Relaxed structures from a DFT study of Ru on Ga's site in InGaAs2 (P-4m2); In and Ga in alternate (001) planes (the real alloy is mostly random)

They can include metastable forms, forms that only their symmetry keeps from distorting, and reference structures, such as a clean host or a free molecule. Many lattices were held, and may come from another functional. Learned potentials proposed many of the starting structures, and made any amorphous part.

A supercell with the defect (108 As, 53 Ga, 54 In and 1 Ru atoms, charge +1), relaxed in r2SCAN:
216
Lattice="12.459 -12.459 0 12.459 12.459 0 0 0 17.7673" pbc="T T T"
In 8.304 -8.301 0.004
In 12.475 -8.293 0.001
In 16.595 -8.294 0.002
In 8.305 -4.151 -0.001
In 0.016 -0.005 0.004
In 4.137 -0.005 0.004
In 8.306 0 0.004
In 12.46 0.002 0.001
In 16.611 0.002 0.001
In 20.765 0 0.004
In 8.308 4.158 0.004
In 12.46 4.154 0.001
In 16.611 4.155 0
In 8.307 8.308 -0.001
As 8.304 -6.225 1.608
As 12.452 -6.223 1.605
As 16.619 -6.223 1.605
As 4.159 -2.079 1.606
As 8.308 -2.076 1.607
As 12.458 -2.077 1.609
As 16.613 -2.077 1.609
As 20.763 -2.076 1.607
As 8.287 2.079 1.608
As 12.451 2.078 1.609
As 16.62 2.078 1.609
As 20.784 2.079 1.607
As 8.308 6.234 1.608
As 12.458 6.233 1.607
As 16.613 6.233 1.607
As 12.453 10.38 1.606
As 12.538 -10.377 1.667
As 4.074 2.081 1.668
Ga 14.535 -6.244 2.932
Ga 2.077 -2.07 2.936
Ru 2.076 2.065 2.947
Ga 10.385 -10.384 2.99
Ga 10.375 -6.225 2.961
Ga 6.235 -2.087 2.96
Ga 10.382 -2.081 2.961
Ga 14.535 -2.093 2.957
Ga 18.689 -2.081 2.961
Ga 6.227 2.075 2.991
Ga 10.373 2.073 2.968
Ga 14.536 2.072 2.964
Ga 18.698 2.073 2.968
Ga 6.237 6.234 2.961
Ga 10.383 6.227 2.96
Ga 14.535 6.238 2.955
Ga 18.688 6.227 2.96
Ga 10.377 10.373 2.96
As 14.535 -8.409 4.246
As 10.376 -8.301 4.317
As 6.231 -4.157 4.315
As 10.381 -4.154 4.316
As 14.535 -4.181 4.313
As 18.69 -4.153 4.316
As 6.234 -0.009 4.317
As 10.381 -0.003 4.314
As 14.536 -0.011 4.312
As 18.69 -0.003 4.314
As 22.837 -0.009 4.317
As 2.077 0.087 4.259
As 6.235 4.158 4.318
As 10.381 4.152 4.314
As 14.536 4.158 4.311
As 18.69 4.151 4.314
As 10.381 8.302 4.315
As 14.535 8.325 4.314
In 12.449 -12.438 5.922
In 12.452 -8.324 5.916
In 4.154 -4.152 5.917
In 8.306 -4.151 5.923
In 12.459 -4.152 5.919
In 16.612 -4.152 5.918
In 4.163 0.021 5.922
In 8.314 0.002 5.933
In 12.461 0.002 5.922
In 16.611 0.002 5.922
In 20.757 0.002 5.932
In 4.16 4.135 5.917
In 8.315 4.156 5.934
In 12.461 4.155 5.922
In 16.611 4.155 5.922
In 20.756 4.156 5.934
In 8.306 8.308 5.923
In 12.457 8.307 5.917
As 12.459 -10.381 7.539
As 8.306 -6.225 7.532
As 12.469 -6.235 7.516
As 16.601 -6.235 7.516
As 4.144 -2.07 7.518
As 8.306 -2.077 7.531
As 12.46 -2.077 7.528
As 16.611 -2.077 7.527
As 20.765 -2.077 7.531
As 4.153 2.078 7.539
As 8.308 2.078 7.533
As 12.46 2.079 7.529
As 16.611 2.079 7.529
As 20.763 2.078 7.533
As 8.306 6.234 7.532
As 12.46 6.234 7.528
As 16.611 6.234 7.528
As 12.468 10.389 7.518
Ga 6.228 -6.231 8.884
Ga 10.385 -6.241 8.877
Ga 14.535 -6.237 8.882
Ga 2.076 -2.076 8.884
Ga 6.23 -2.07 8.878
Ga 10.385 -2.082 8.884
Ga 14.536 -2.081 8.882
Ga 18.686 -2.082 8.884
Ga 22.841 -2.07 8.877
Ga 2.077 2.073 8.893
Ga 6.238 2.074 8.891
Ga 10.387 2.073 8.886
Ga 14.536 2.073 8.884
Ga 18.684 2.073 8.886
Ga 22.833 2.074 8.89
Ga 6.226 6.218 8.877
Ga 10.383 6.229 8.884
Ga 14.535 6.227 8.883
As 10.382 -8.308 10.239
As 14.535 -8.308 10.24
As 10.383 -4.161 10.233
As 14.535 -4.159 10.234
As 18.688 -4.161 10.233
As 6.225 -4.149 10.234
As 2.077 -0.003 10.24
As 6.23 -0.001 10.24
As 10.383 -0.004 10.238
As 14.536 -0.003 10.236
As 18.688 -0.004 10.238
As 22.842 -0.001 10.24
As 6.229 4.151 10.239
As 10.384 4.152 10.238
As 14.535 4.152 10.236
As 18.687 4.152 10.238
As 10.387 8.31 10.234
As 14.535 8.306 10.236
In 8.305 -8.305 11.845
In 12.459 -8.304 11.845
In 4.152 -4.152 11.845
In 8.306 -4.152 11.844
In 12.458 -4.15 11.842
In 16.612 -4.15 11.842
In 0 0.001 11.846
In 4.153 0.001 11.846
In 8.308 0.001 11.847
In 12.46 0.003 11.845
In 16.611 0.003 11.845
In 20.763 0.001 11.847
In 4.153 4.155 11.845
In 8.307 4.154 11.845
In 12.46 4.154 11.845
In 16.61 4.154 11.845
In 8.306 8.307 11.844
In 12.46 8.307 11.845
As 12.459 -10.38 13.451
As 8.311 -6.231 13.457
As 12.46 -6.227 13.451
As 16.611 -6.227 13.451
As 4.152 -2.074 13.453
As 8.3 -2.075 13.456
As 12.457 -2.074 13.452
As 16.613 -2.074 13.452
As 20.77 -2.075 13.456
As 4.153 2.079 13.451
As 8.304 2.078 13.456
As 12.458 2.078 13.454
As 16.613 2.078 13.454
As 20.767 2.078 13.456
As 8.3 6.228 13.457
As 12.457 6.231 13.452
As 16.613 6.231 13.453
As 12.46 10.385 13.453
Ga 10.387 -10.386 14.806
Ga 10.392 -6.232 14.811
Ga 14.535 -6.224 14.8
Ga 18.678 -6.232 14.811
Ga 6.222 -2.078 14.811
Ga 10.381 -2.078 14.805
Ga 14.535 -2.076 14.803
Ga 18.69 -2.078 14.805
Ga 2.077 2.072 14.798
Ga 6.225 2.073 14.806
Ga 10.382 2.073 14.807
Ga 14.535 2.073 14.806
Ga 18.689 2.073 14.807
Ga 10.381 6.225 14.806
Ga 14.535 6.222 14.803
Ga 18.69 6.225 14.806
Ga 10.39 10.381 14.811
Ga 14.535 10.372 14.801
As 10.386 -8.317 16.171
As 14.535 -8.309 16.152
As 6.231 -4.155 16.159
As 10.38 -4.155 16.159
As 14.535 -4.154 16.157
As 18.69 -4.155 16.16
As 2.077 -0.002 16.153
As 6.225 0.007 16.172
As 10.381 -0.002 16.162
As 14.535 -0.002 16.16
As 18.69 -0.002 16.162
As 22.847 0.007 16.172
As 6.226 4.142 16.172
As 14.535 4.15 16.161
As 10.382 4.15 16.162
As 18.689 4.15 16.162
As 10.381 8.304 16.159
As 14.535 8.301 16.157
In 12.459 -4.142 17.758
In 16.611 -4.143 17.759
In 12.459 8.301 17.758
In 16.611 8.301 17.758
